## orthorhombic Sr₄TiCoO₈ in Cmmm, 4 GPa
r²SCAN results
total magnetic moment per atom: 0.1 Bohr magnetons per atom